Computed values

* Ag3TaTe4 (P-43m), at a temperature of 300 K: r2SCAN+rVV10 cutoff frequency for 50% of the phonon heat transport in 100 nm grains 24 cm-1, cutoff frequency for 90% of the phonon heat transport in 100 nm grains 45 cm-1
* EuKMo2O8 (P-1), at a temperature of 600 K: r2SCAN cutoff frequency for 50% of the phonon heat transport in 100 nm grains 55 cm-1, cutoff frequency for 90% of the phonon heat transport in 100 nm grains 669 cm-1
* Ca2FeNbO6 (P21/c), at 300 K: r2SCAN+U cutoff frequency for 50% of the phonon heat transport in 100 nm grains 98 cm-1, cutoff frequency for 90% of the phonon heat transport in 100 nm grains 274 cm-1
* Co3O12P3Sr (Imma), at a temperature of 300 K: r2SCAN+U cutoff frequency for 50% of the phonon heat transport in 100 nm grains 80 cm-1, cutoff frequency for 90% of the phonon heat transport in 100 nm grains 237 cm-1
* N8O6P6Yb3 (P-3), at a temperature of 600 K: r2SCAN cutoff frequency for 50% of the phonon heat transport in 100 nm grains 387 cm-1, cutoff frequency for 90% of the phonon heat transport in 100 nm grains 737 cm-1
* BaCoO7P2 (P-1), at a temperature of 600 K: r2SCAN+U cutoff frequency for 50% of the phonon heat transport in 100 nm grains 54 cm-1, cutoff frequency for 90% of the phonon heat transport in 100 nm grains 539 cm-1
* LaFeAsO (P4/nmm), at 300 K: r2SCAN cutoff frequency for 50% of the phonon heat transport in 100 nm grains 83 cm-1, cutoff frequency for 90% of the phonon heat transport in 100 nm grains 344 cm-1
* YSF (R-3m), at 300 K: r2SCAN cutoff frequency for 50% of the phonon heat transport in 100 nm grains 79 cm-1, cutoff frequency for 90% of the phonon heat transport in 100 nm grains 189 cm-1
* IrO12Y6 (R-3), at a temperature of 300 K: r2SCAN cutoff frequency for 50% of the phonon heat transport in 100 nm grains 77 cm-1, cutoff frequency for 90% of the phonon heat transport in 100 nm grains 209 cm-1
* langasite-type Ba3Co3O14P2Te, at a temperature of 300 K: r2SCAN+U cutoff frequency for 50% of the phonon heat transport in 100 nm grains 41 cm-1, cutoff frequency for 90% of the phonon heat transport in 100 nm grains 229 cm-1
* ordered Hf0.875Zr0.125O2 (P-1), at a temperature of 600 K: r2SCAN cutoff frequency for 50% of the phonon heat transport in 100 nm grains 78 cm-1, cutoff frequency for 90% of the phonon heat transport in 100 nm grains 410 cm-1
* F6Mg2Zn (P-3m1), at a temperature of 600 K: r2SCAN cutoff frequency for 50% of the phonon heat transport in 100 nm grains 73 cm-1, cutoff frequency for 90% of the phonon heat transport in 100 nm grains 247 cm-1
* N3NbSr2 (C2/c), at a temperature of 600 K: r2SCAN cutoff frequency for 50% of the phonon heat transport in 100 nm grains 58 cm-1, cutoff frequency for 90% of the phonon heat transport in 100 nm grains 313 cm-1
* AgAlF6Ni (P-31c), at a temperature of 300 K: r2SCAN+U cutoff frequency for 50% of the phonon heat transport in 100 nm grains 62 cm-1, cutoff frequency for 90% of the phonon heat transport in 100 nm grains 252 cm-1
* FeGdO3 (Pnma), at a temperature of 600 K: r2SCAN+U cutoff frequency for 50% of the phonon heat transport in 100 nm grains 67 cm-1, cutoff frequency for 90% of the phonon heat transport in 100 nm grains 321 cm-1
* Ga2SiO4F2 (Pnma), at 300 K: r2SCAN cutoff frequency for 50% of the phonon heat transport in 100 nm grains 91 cm-1, cutoff frequency for 90% of the phonon heat transport in 100 nm grains 237 cm-1
* CuLu3O6 (P-1), at a temperature of 300 K: r2SCAN cutoff frequency for 50% of the phonon heat transport in 100 nm grains 88 cm-1, cutoff frequency for 90% of the phonon heat transport in 100 nm grains 324 cm-1
* Hf2N2Se (P-3m1), at 300 K: r2SCAN cutoff frequency for 50% of the phonon heat transport in 100 nm grains 109 cm-1, cutoff frequency for 90% of the phonon heat transport in 100 nm grains 196 cm-1
* spinel Sn3N4 (Fd-3m), at 300 K: r2SCAN cutoff frequency for 50% of the phonon heat transport in 100 nm grains 102 cm-1, cutoff frequency for 90% of the phonon heat transport in 100 nm grains 237 cm-1
* B2F3Gd3O6 (C2/c), at a temperature of 300 K: r2SCAN cutoff frequency for 50% of the phonon heat transport in 100 nm grains 59 cm-1, cutoff frequency for 90% of the phonon heat transport in 100 nm grains 285 cm-1
* Li2O13Ti6 (C2/m), at a temperature of 300 K: r2SCAN cutoff frequency for 50% of the phonon heat transport in 100 nm grains 92 cm-1, cutoff frequency for 90% of the phonon heat transport in 100 nm grains 303 cm-1
* Cd2F2O3Se (Pnma), at a temperature of 300 K: r2SCAN cutoff frequency for 50% of the phonon heat transport in 100 nm grains 40 cm-1, cutoff frequency for 90% of the phonon heat transport in 100 nm grains 173 cm-1
* BiCaNSr2 (P4/mmm), at a temperature of 600 K: r2SCAN+rVV10 cutoff frequency for 50% of the phonon heat transport in 100 nm grains 86 cm-1, cutoff frequency for 90% of the phonon heat transport in 100 nm grains 317 cm-1
* Br3CdRb (Pnma), at a temperature of 300 K: r2SCAN+rVV10 cutoff frequency for 50% of the phonon heat transport in 100 nm grains 30 cm-1, cutoff frequency for 90% of the phonon heat transport in 100 nm grains 84 cm-1